First-principles data

Task: estimate the SevenNet-l3i5 (machine-learned potential) result for Sr3Lu2O5Te in P4/mmm, No. 123.
Answer: enthalpy of formation -2.93 eV/atom

Task: estimate the HSE06 result for Co6ZrSi4 in P-6m2, No. 187 (remark: doubtful: it includes the strain energy of another functional's geometry).
Answer: enthalpy of formation -0.39 eV/atom